Simulation summary

third intermediate in the aqueous cleavage of the Sn-O bond of Sn(CH3)(OH)2-OSn(OH)2CH3 (a cluster model of a tin-oxo resist) by oxalic acid, 3 further explicit waters, etchant at 1 mol/L, a path on which the metal first binds the new group; at this point: with the bond whole and a new group other than water on the metal
functional: ωB97M-V/SMD//B3LYP-D4
Sn-O Wiberg bond order (bond to the leaving group): 0.39
intrinsic atomic orbital charge on the central Sn: 1.85 e
intrinsic atomic orbital charge on the leaving O: -0.86 e

third intermediate in the aqueous cleavage of the Sn-O bond of Sn(OH)3-OSn(OH)3 (a cluster model of SnO2) by HF2⁻, 1 further explicit water, etchant at 1 mol/L, a path on which the metal first binds the new group; at this point: with the bond whole and a new group other than water on the metal
functional: ωB97M-V/SMD//B3LYP-D4
Sn-O Wiberg bond order (bond to the leaving group): 0.42
intrinsic atomic orbital charge on the central Sn: 2.03 e
intrinsic atomic orbital charge on the leaving O: -0.87 e

the first intermediate in the aqueous cleavage of the Sn-O bond of Sn(OH)3-OGa(OH)2(H2O) (a cluster model of an oxide of In, Ga, Zn or Sn, such as IGZO or ITO) by HF with H3O⁺, 3 further explicit waters, etchant at 1 mol/L, its parts already together, a path on which the metal first binds the new group; at this point: with the bond whole and a new group other than water on the metal
functional: ωB97M-V/SMD//B3LYP-D4
Sn-O Wiberg bond order (bond to the leaving group): 0.40
intrinsic atomic orbital charge on the central Sn: 2.04 e
intrinsic atomic orbital charge on the leaving O: -0.83 e
Sn-F Wiberg bond order (new bond): 0.49

fourth intermediate in the aqueous cleavage of the Sn-O bond of Sn(CH3)(OH)2-OSn(OH)2CH3 (a cluster model of a tin-oxo resist) by two HF, 3 further explicit waters, etchant at 1 mol/L, its parts already together, a path on which the metal first binds the new group; at this point: with the bond whole and a new group other than water on the metal
functional: ωB97M-V/SMD//B3LYP-D4
Sn-O Wiberg bond order (bond to the leaving group): 0.49
intrinsic atomic orbital charge on the central Sn: 1.93 e
intrinsic atomic orbital charge on the leaving O: -0.84 e

fourth transition state in the aqueous cleavage of the Sn-O bond of Sn(CH3)(OH)2-OSn(OH)2CH3 (a cluster model of a tin-oxo resist) by two HF, 3 further explicit waters, etchant at 1 mol/L, its parts already together, a path on which the metal first binds the new group; at this point: 3 H transfers
functional: ωB97M-V/SMD//B3LYP-D4
Sn-O Wiberg bond order (bond to the leaving group): 0.60
intrinsic atomic orbital charge on the central Sn: 1.88 e
intrinsic atomic orbital charge on the leaving O: -0.98 e

intermediate in the aqueous cleavage of the Sn-O bond of Sn(OH)3-OGa(OH)2(H2O) (a cluster model of an oxide of In, Ga, Zn or Sn, such as IGZO or ITO) by HF2⁻, 3 further explicit waters, etchant at 1 mol/L, a path on which the metal first binds the new group; at this point: with the bond whole and a new group other than water on the metal
functional: ωB97M-V/SMD//B3LYP-D4
Sn-O Wiberg bond order (bond to the leaving group): 0.37
intrinsic atomic orbital charge on the central Sn: 1.99 e
intrinsic atomic orbital charge on the leaving O: -0.85 e
Sn-F Wiberg bond order (new bond): 0.45

second intermediate in the aqueous cleavage of the Sn-O bond of Sn(OH)3-OZn(OH)(H2O)2 (a cluster model of an oxide of In, Ga, Zn or Sn, such as IGZO or ITO) by HF, 3 further explicit waters, etchant at 1 mol/L, a path on which the metal first binds the new group; at this point: with the bond whole and a new group other than water on the metal
functional: ωB97M-V/SMD//B3LYP-D4
Sn-O Wiberg bond order (bond to the leaving group): 0.22
intrinsic atomic orbital charge on the central Sn: 1.98 e
intrinsic atomic orbital charge on the leaving O: -0.79 e
Sn-F Wiberg bond order (new bond): 0.46

the first transition state in the aqueous cleavage of the Sn-O bond of Sn(OH)3-OSn(OH)2CH3 (a cluster model of a tin-oxo resist) by HF, 3 further explicit waters, etchant at 1 mol/L, a path on which the metal first binds the new group; at this point: Sn-F forms
functional: ωB97M-V/SMD//B3LYP-D4
Sn-O Wiberg bond order (bond to the leaving group): 0.70
intrinsic atomic orbital charge on the central Sn: 1.97 e
intrinsic atomic orbital charge on the leaving O: -1.03 e
Sn-F Wiberg bond order (forming bond): 0.07

the second transition state in the aqueous cleavage of the Sn-O bond of Sn(CH3)(OH)2-OSn(OH)2CH3 (a cluster model of a tin-oxo resist) by oxalic acid, 3 further explicit waters, etchant at 1 mol/L, a path on which the metal first binds the new group; at this point: Sn-O forms
functional: ωB97M-V/SMD//B3LYP-D4
Sn-O Wiberg bond order (bond to the leaving group): 0.73
intrinsic atomic orbital charge on the central Sn: 1.84 e
intrinsic atomic orbital charge on the leaving O: -1.02 e
Sn-O Wiberg bond order (forming bond): 0.04

the intermediate in the aqueous cleavage of the Sn-O bond of Sn(OH)3-OIn(OH)2(H2O) (a cluster model of an oxide of In, Ga, Zn or Sn, such as IGZO or ITO) by HF with H3O⁺, 3 further explicit waters, etchant at 1 mol/L, its parts already together, a path on which the metal first binds the new group; at this point: with the bond whole and a new group other than water on the metal
functional: ωB97M-V/SMD//B3LYP-D4
Sn-O Wiberg bond order (bond to the leaving group): 0.39
intrinsic atomic orbital charge on the central Sn: 1.98 e
intrinsic atomic orbital charge on the leaving O: -0.87 e
Sn-F Wiberg bond order (new bond): 0.43

the second transition state in the aqueous cleavage of the Sn-O bond of Sn(OH)3-OSn(OH)3 (a cluster model of SnO2) by F⁻, 4 further explicit waters, etchant at 1 mol/L, a path on which the metal first binds the new group; at this point: 2 H transfers
functional: ωB97M-V/SMD//B3LYP-D4
Sn-O Wiberg bond order (bond to the leaving group): 0.24
intrinsic atomic orbital charge on the central Sn: 1.97 e
intrinsic atomic orbital charge on the leaving O: -0.74 e

the first transition state in the aqueous cleavage of the Sn-O bond of Sn(OH)3-OSn(OH)2CH3 (a cluster model of a tin-oxo resist) by H3PO4, 3 further explicit waters, etchant at 1 mol/L, a path on which the metal first binds the new group; at this point: Sn-O forms
functional: ωB97M-V/SMD//B3LYP-D4
Sn-O Wiberg bond order (bond to the leaving group): 0.35
intrinsic atomic orbital charge on the central Sn: 1.96 e
intrinsic atomic orbital charge on the leaving O: -0.85 e
Sn-O Wiberg bond order (forming bond): 0.06

first transition state in the aqueous cleavage of the Sn-O bond of Sn(OH)3-OSn(OH)2CH3 (a cluster model of a tin-oxo resist) by F⁻, 3 further explicit waters, etchant at 1 mol/L, a path on which the metal first binds the new group; at this point: Sn-F forms and H transfer
functional: ωB97M-V/SMD//B3LYP-D4
Sn-O Wiberg bond order (bond to the leaving group): 0.43
intrinsic atomic orbital charge on the central Sn: 1.96 e
intrinsic atomic orbital charge on the leaving O: -0.87 e
Sn-F Wiberg bond order (forming bond): 0.04

third transition state in the aqueous cleavage of the Sn-O bond of Sn(CH3)(OH)2-OSn(OH)2CH3 (a cluster model of a tin-oxo resist) by H2PO4⁻, 3 further explicit waters, etchant at 1 mol/L, a path on which the metal first binds the new group; at this point: Sn-O breaks
functional: ωB97M-V/SMD//B3LYP-D4
Sn-O Wiberg bond order (bond to the leaving group): 0.05
intrinsic atomic orbital charge on the central Sn: 1.84 e
intrinsic atomic orbital charge on the leaving O: -0.93 e

first transition state in the aqueous cleavage of the Sn-O bond of Sn(CH3)(OH)2-OSn(OH)2CH3 (a cluster model of a tin-oxo resist) by HBr, 3 further explicit waters, etchant at 1 mol/L, its parts already together, a path on which the metal first binds the new group; at this point: Sn-Br forms
functional: ωB97M-V/SMD//B3LYP-D4
Sn-O Wiberg bond order (bond to the leaving group): 0.51
intrinsic atomic orbital charge on the central Sn: 1.84 e
intrinsic atomic orbital charge on the leaving O: -0.85 e
Sn-Br Wiberg bond order (forming bond): 0.14

intermediate formed during Sn–O scission of the SnO2 model cluster Sn(OH)3-OSn(OH)3 by aqueous HBr, 3 further explicit waters, etchant at 1 mol/L, its parts already together, a path on which the metal first binds the new group; at this point: with the bond whole and a new group other than water on the metal
functional: ωB97M-V/SMD//B3LYP-D4
Sn-O Wiberg bond order (bond to the leaving group): 0.42
intrinsic atomic orbital charge on the central Sn: 1.80 e
intrinsic atomic orbital charge on the leaving O: -0.85 e
Sn-Br Wiberg bond order (new bond): 0.69

first intermediate in the aqueous cleavage of the Sn-O bond of Sn(OH)3-OGa(OH)2(H2O) (a cluster model of an oxide of In, Ga, Zn or Sn, such as IGZO or ITO) by H3PO4, 3 further explicit waters, etchant at 1 mol/L, a path on which the metal first binds the new group; at this point: with the bond whole and a new group other than water on the metal
functional: ωB97M-V/SMD//B3LYP-D4
Sn-O Wiberg bond order (bond to the leaving group): 0.44
intrinsic atomic orbital charge on the central Sn: 1.97 e
intrinsic atomic orbital charge on the leaving O: -0.84 e

third transition state in the aqueous cleavage of the Sn-O bond of Sn(OH)3-OSi(OH)3 (a cluster model of a silicate of Sn) by HF2⁻, 3 further explicit waters, etchant at 1 mol/L, a path on which the metal first binds the new group; at this point: 2 H transfers
functional: ωB97M-V/SMD//B3LYP-D4
Sn-O Wiberg bond order (bond to the leaving group): 0.35
intrinsic atomic orbital charge on the central Sn: 2.00 e
intrinsic atomic orbital charge on the leaving O: -0.96 e

third transition state in the aqueous cleavage of the Sn-O bond of Sn(OH)3-OIn(OH)2(H2O) (a cluster model of an oxide of In, Ga, Zn or Sn, such as IGZO or ITO) by H3PO4, 3 further explicit waters, etchant at 1 mol/L, a path on which the metal first binds the new group; at this point: Sn-O breaks
functional: ωB97M-V/SMD//B3LYP-D4
Sn-O Wiberg bond order (bond to the leaving group): 0.05
intrinsic atomic orbital charge on the central Sn: 1.98 e
intrinsic atomic orbital charge on the leaving O: -0.93 e

fifth transition state in the aqueous cleavage of the Sn-O bond of Sn(CH3)(OH)2-OSn(OH)2CH3 (a cluster model of a tin-oxo resist) by two HF, 3 further explicit waters, etchant at 1 mol/L, its parts already together, a path on which the metal first binds the new group; at this point: Sn-O breaks
functional: ωB97M-V/SMD//B3LYP-D4
Sn-O Wiberg bond order (bond to the leaving group): 0.06
intrinsic atomic orbital charge on the central Sn: 1.93 e
intrinsic atomic orbital charge on the leaving O: -0.86 e

the second transition state in the aqueous cleavage of the Sn-O bond of Sn(OH)3-OSn(OH)3 (a cluster model of SnO2) by HF with H3O⁺, 3 further explicit waters, etchant at 1 mol/L, its parts already together, a path on which the metal first binds the new group; at this point: Sn-O breaks
functional: ωB97M-V/SMD//B3LYP-D4
Sn-O Wiberg bond order (bond to the leaving group): 0.05
intrinsic atomic orbital charge on the central Sn: 2.03 e
intrinsic atomic orbital charge on the leaving O: -0.92 e

second transition state in the aqueous cleavage of the Sn-O bond of Sn(OH)3-OSn(OH)3 (a cluster model of SnO2) by HO2⁻ (keeping its O-O bond), 3 further explicit waters, etchant at 1 mol/L, a path on which the metal first binds the new group; at this point: 2 H transfers
functional: ωB97M-V/SMD//B3LYP-D4
Sn-O Wiberg bond order (bond to the leaving group): 0.31
intrinsic atomic orbital charge on the central Sn: 1.91 e
intrinsic atomic orbital charge on the leaving O: -0.86 e

intermediate in the aqueous cleavage of the Sn-O bond of Sn(OH)3-OSi(OH)3 (a cluster model of a silicate of Sn) by HF, 3 further explicit waters, etchant at 1 mol/L, a path on which the metal first binds the new group; at this point: with the bond whole and a new group other than water on the metal
functional: ωB97M-V/SMD//B3LYP-D4
Sn-O Wiberg bond order (bond to the leaving group): 0.28
intrinsic atomic orbital charge on the central Sn: 2.00 e
intrinsic atomic orbital charge on the leaving O: -0.87 e
Sn-F Wiberg bond order (new bond): 0.47